First-principles data

| compound | symmetry | functional | remark | result |
|---|---|---|---|---|
| Co7Cu3 | Amm2, #38 | EAM (force field) | - | Voigt–Reuss–Hill shear modulus 63.42 GPa; isotropic Young's modulus in the Voigt–Reuss–Hill (VRH) scheme 168.1 GPa; maximum zone-centre phonon frequency ω_max of the modelled cell 307.1 1/cm; polycrystalline Poisson's ratio ν (Hill average) 0.325; polycrystalline longitudinal sound velocity 5.264 km s⁻¹; transverse elastic wave velocity in the polycrystal 2.679 km s⁻¹ |
| SrPdIn | P-62m, #189 | PET-MAD-S 1.6 (machine-learned potential) | - | Voigt–Reuss–Hill shear modulus 23.43 GPa; isotropic Young's modulus in the Voigt–Reuss–Hill (VRH) scheme 61.64 GPa; C11 79.52 GPa; C12 37.44 GPa; C13 47.17 GPa; C33 79.74 GPa |
| KCaAs | P4/nmm, #129 | PET-OMAD-S (machine-learned potential) | - | Voigt–Reuss–Hill shear modulus 10.87 GPa; isotropic Young's modulus in the Voigt–Reuss–Hill (VRH) scheme 28.08 GPa; C11 45.44 GPa; C12 3.26 GPa; C13 17.13 GPa; C33 36.16 GPa |
| ReIr4 | I4/m, #87 | MACE-MPA-0 (machine-learned potential) | - | Voigt–Reuss–Hill shear modulus 235.0 GPa; isotropic Young's modulus in the Voigt–Reuss–Hill (VRH) scheme 589.7 GPa; C11 687.4 GPa; C12 241.8 GPa; C13 272.1 GPa; C33 655.0 GPa |
| Ru6Cu2IrCo6 | Cm, #8 | PET-OMat-S (machine-learned potential) | not the ground state | Voigt–Reuss–Hill shear modulus 109.2 GPa; isotropic Young's modulus in the Voigt–Reuss–Hill (VRH) scheme 276.8 GPa; maximum zone-centre phonon frequency ω_max of the modelled cell 247.5 1/cm; alloy formation enthalpy from the R3m parent compounds Ru2IrCo2 and Ru2CuCo2 21.76 meV/atom; polycrystalline Poisson's ratio ν (Hill average) 0.267; polycrystalline longitudinal sound velocity 5.524 km s⁻¹ |
| Ti3IrCo2 | P-3m1, #164 | SevenNet-0 (machine-learned potential) | - | Voigt–Reuss–Hill shear modulus 17.72 GPa; isotropic Young's modulus in the Voigt–Reuss–Hill (VRH) scheme 51.38 GPa; C11 224.7 GPa; C12 154.7 GPa; C13 132.6 GPa; C33 239.3 GPa |
| In8Al2AsPSb8 | C222, #21 | PET-OMat-S (machine-learned potential) | - | Voigt–Reuss–Hill shear modulus 21.08 GPa; isotropic Young's modulus in the Voigt–Reuss–Hill (VRH) scheme 54.12 GPa; maximum zone-centre phonon frequency ω_max of the modelled cell 299.1 1/cm; alloy formation enthalpy from the I-4m2 parent compounds In4AlPSb4 and In4AlAsSb4 -0.403 meV/atom; polycrystalline Poisson's ratio ν (Hill average) 0.284; empirical-model Hv 3.183 GPa |
| Ba4H4Se4I3Br | Cm | PET-OMat-S (machine-learned potential) | - | Voigt–Reuss–Hill shear modulus 4.62 GPa; isotropic Young's modulus in the Voigt–Reuss–Hill (VRH) scheme 12.50 GPa; maximum zone-centre phonon frequency ω_max of the modelled cell 2361 1/cm; alloy formation enthalpy from the P63mc parent compounds BaHSeI and BaHSeBr 2.217 meV/atom; polycrystalline Poisson's ratio ν (Hill average) 0.352; polycrystalline longitudinal sound velocity 2.303 km s⁻¹ |
| Na3YCl6 | R-3 | r2SCAN meta-GGA | - | Voigt–Reuss–Hill shear modulus 10.63 GPa; isotropic Young's modulus in the Voigt–Reuss–Hill (VRH) scheme 27.72 GPa; C11 32.91 GPa; C12 14.62 GPa; C13 19.45 GPa; C33 42.03 GPa |
| Sc4FeTe | C2/c | SevenNet-l3i5 (machine-learned potential) | - | Voigt–Reuss–Hill shear modulus 20.98 GPa; isotropic Young's modulus in the Voigt–Reuss–Hill (VRH) scheme 56.62 GPa; polycrystalline Poisson's ratio ν (Hill average) 0.349; polycrystalline longitudinal sound velocity 4.406 km s⁻¹; transverse elastic wave velocity in the polycrystal 2.120 km s⁻¹; elastic-constant Debye temperature TD 255.1 K |
| Pd3Au2Al | Cmmm | PET-OMAD-S (machine-learned potential) | - | Voigt–Reuss–Hill shear modulus 48.50 GPa; isotropic Young's modulus in the Voigt–Reuss–Hill (VRH) scheme 133.1 GPa; polycrystalline Poisson's ratio ν (Hill average) 0.372 |
| KGaPH | P3m1, #156 | MACE-MPA-0 (machine-learned potential) | - | Voigt–Reuss–Hill shear modulus 20.27 GPa; isotropic Young's modulus in the Voigt–Reuss–Hill (VRH) scheme 51.91 GPa; C11 81.35 GPa; C12 24.33 GPa; C13 25.52 GPa; C33 50.07 GPa |
| La3Pt4Zn2Cd2 | Imm2, #44 | PET-OMAD-S (machine-learned potential) | - | Voigt–Reuss–Hill shear modulus 17.44 GPa; isotropic Young's modulus in the Voigt–Reuss–Hill (VRH) scheme 49.18 GPa; maximum zone-centre phonon frequency ω_max of the modelled cell 173.2 1/cm; alloy formation enthalpy from the Immm parent compounds La3Pt4Zn4 and La3Pt4Cd4 9.418 meV/atom; polycrystalline Poisson's ratio ν (Hill average) 0.410; polycrystalline longitudinal sound velocity 3.227 km s⁻¹ |
| Mn2Fe7Co | P1 | MEAM (force field) | - | Voigt–Reuss–Hill shear modulus 77.03 GPa; isotropic Young's modulus in the Voigt–Reuss–Hill (VRH) scheme 200.7 GPa; maximum zone-centre phonon frequency ω_max of the modelled cell 288.3 1/cm; alloy formation enthalpy from the C2/m parent compounds MnFe4 and MnCo4 -26.87 meV/atom; polycrystalline Poisson's ratio ν (Hill average) 0.303; polycrystalline longitudinal sound velocity 5.870 km s⁻¹ |
| Ni8CuAg5 | Amm2 | MACE-MPA-0 (machine-learned potential) | - | Voigt–Reuss–Hill shear modulus 52.70 GPa; isotropic Young's modulus in the Voigt–Reuss–Hill (VRH) scheme 139.3 GPa; maximum zone-centre phonon frequency ω_max of the modelled cell 235.1 1/cm; alloy formation enthalpy from the I4/mmm parent compounds Ni4Cu3 and Ni4Ag3 21.47 meV/atom; polycrystalline Poisson's ratio ν (Hill average) 0.322; polycrystalline longitudinal sound velocity 4.623 km s⁻¹ |
| Nb2V3Al | R-3m, #166 | PET-MAD-S 1.6 (machine-learned potential) | - | Voigt–Reuss–Hill shear modulus 51.99 GPa; isotropic Young's modulus in the Voigt–Reuss–Hill (VRH) scheme 139.0 GPa; C11 191.7 GPa; C12 124.2 GPa; C13 94.80 GPa; C33 268.4 GPa |
| V4AgS8 | I-4m2, #119 | MACE-MPA-0 (machine-learned potential) | - | Voigt–Reuss–Hill shear modulus 24.31 GPa; isotropic Young's modulus in the Voigt–Reuss–Hill (VRH) scheme 63.12 GPa; C11 88.37 GPa; C12 27.68 GPa; C13 40.80 GPa; C33 73.79 GPa |
| BaSrMgAs2 | Cmc2_1, #36 | PET-MAD-S 1.6 (machine-learned potential) | - | Voigt–Reuss–Hill shear modulus 25.17 GPa; isotropic Young's modulus in the Voigt–Reuss–Hill (VRH) scheme 61.98 GPa; polycrystalline Poisson's ratio ν (Hill average) 0.231; polycrystalline longitudinal sound velocity 4.076 km s⁻¹; transverse elastic wave velocity in the polycrystal 2.410 km s⁻¹; elastic-constant Debye temperature TD 254.2 K |
| In3AlAs2Sb2 | P3m1, #156 | DFT (PBEsol) | - | Voigt–Reuss–Hill shear modulus 22.21 GPa; isotropic Young's modulus in the Voigt–Reuss–Hill (VRH) scheme 58.07 GPa; C11 79.94 GPa; C12 38.18 GPa; C13 28.50 GPa; C33 102.0 GPa |
| Bi2Te2Se | C2/m, #12 | r2SCAN+D3(BJ) | - | Voigt–Reuss–Hill shear modulus 18.68 GPa; isotropic Young's modulus in the Voigt–Reuss–Hill (VRH) scheme 46.36 GPa; polycrystalline Poisson's ratio ν (Hill average) 0.241 |
| Ba2Mg2Ga | C2/c, #15 | SevenNet-0 (machine-learned potential) | - | Voigt–Reuss–Hill shear modulus 8.82 GPa; isotropic Young's modulus in the Voigt–Reuss–Hill (VRH) scheme 23.51 GPa; polycrystalline Poisson's ratio ν (Hill average) 0.332; polycrystalline longitudinal sound velocity 3.083 km s⁻¹; transverse elastic wave velocity in the polycrystal 1.545 km s⁻¹; elastic-constant Debye temperature TD 157.3 K |
| Co4Ni3Pd | P-6m2, #187 | EAM (force field) | - | Voigt–Reuss–Hill shear modulus 61.16 GPa; isotropic Young's modulus in the Voigt–Reuss–Hill (VRH) scheme 164.1 GPa; C11 263.6 GPa; C12 149.7 GPa; C13 109.0 GPa; C33 293.4 GPa |
| Zn2WMoN4 | P-6m2 | PET-OMat-S (machine-learned potential) | - | Voigt–Reuss–Hill shear modulus 67.01 GPa; isotropic Young's modulus in the Voigt–Reuss–Hill (VRH) scheme 185.6 GPa; C11 486.3 GPa; C12 229.7 GPa; C13 126.4 GPa; C33 483.1 GPa |
| NdAlSiGe | P3m1, #156 | MACE-MPA-0 (machine-learned potential) | - | Voigt–Reuss–Hill shear modulus 29.34 GPa; isotropic Young's modulus in the Voigt–Reuss–Hill (VRH) scheme 77.71 GPa; maximum zone-centre phonon frequency ω_max of the modelled cell 336.2 1/cm; alloy formation enthalpy from the P-3m1 parent compounds NdAlSi2 and NdAlGe2 8.614 meV/atom; polycrystalline Poisson's ratio ν (Hill average) 0.325; polycrystalline longitudinal sound velocity 4.641 km s⁻¹ |
| MgSc3In2 | P-3m1, #164 | PET-OMAD-S (machine-learned potential) | - | Voigt–Reuss–Hill shear modulus 26.92 GPa; isotropic Young's modulus in the Voigt–Reuss–Hill (VRH) scheme 70.66 GPa; C11 127.6 GPa; C12 40.79 GPa; C13 21.10 GPa; C33 144.6 GPa |
| WMoC | P-3m1, #164 | MACE-MPA-0 (machine-learned potential) | - | Voigt–Reuss–Hill shear modulus 109.6 GPa; isotropic Young's modulus in the Voigt–Reuss–Hill (VRH) scheme 289.4 GPa; C11 402.9 GPa; C12 168.4 GPa; C13 209.9 GPa; C33 443.1 GPa |
| ordered ZrI2.5Cl0.5 | Amm2, #38 | rVV10 | - | Voigt–Reuss–Hill shear modulus 8.65 GPa; isotropic Young's modulus in the Voigt–Reuss–Hill (VRH) scheme 21.66 GPa; polycrystalline Poisson's ratio ν (Hill average) 0.253 |
| NaTlCl4 | I4_1/a, #88 | DFT (PBEsol) | - | Voigt–Reuss–Hill shear modulus 4.89 GPa; isotropic Young's modulus in the Voigt–Reuss–Hill (VRH) scheme 13.48 GPa; C11 33.54 GPa; C12 16.10 GPa; C13 11.99 GPa; C33 21.99 GPa |
| Mn5Co | Cmmm, #65 | MEAM (force field) | - | Voigt–Reuss–Hill shear modulus 43.69 GPa; isotropic Young's modulus in the Voigt–Reuss–Hill (VRH) scheme 119.3 GPa; polycrystalline Poisson's ratio ν (Hill average) 0.366; polycrystalline longitudinal sound velocity 5.204 km s⁻¹; transverse elastic wave velocity in the polycrystal 2.394 km s⁻¹; elastic-constant Debye temperature TD 349.7 K |
| InSbO3 | R-3, #148 | MACE-MPA-0+D3(BJ) (machine-learned potential) | - | Voigt–Reuss–Hill shear modulus 19.24 GPa; isotropic Young's modulus in the Voigt–Reuss–Hill (VRH) scheme 49.32 GPa; C11 128.5 GPa; C12 48.78 GPa; C13 15.49 GPa; C33 27.77 GPa |
| BaSrLa2CoTe2O12 | R3, #146 | r2SCAN meta-GGA | - | Voigt–Reuss–Hill shear modulus 53.39 GPa; isotropic Young's modulus in the Voigt–Reuss–Hill (VRH) scheme 138.2 GPa; highest spin moment of any atom 2.633 μB; alloy formation enthalpy from the R-3 parent compounds Ba2La2CoTe2O12 and Sr2La2CoTe2O12 3.042 meV/atom; polycrystalline Poisson's ratio ν (Hill average) 0.294; polycrystalline longitudinal sound velocity 5.279 km s⁻¹ |
| HgInTeI | P3m1 | r2SCAN+D3(BJ) | - | Voigt–Reuss–Hill shear modulus 10.19 GPa; isotropic Young's modulus in the Voigt–Reuss–Hill (VRH) scheme 26.00 GPa; C11 43.48 GPa; C12 13.28 GPa; C13 10.68 GPa; C33 24.82 GPa |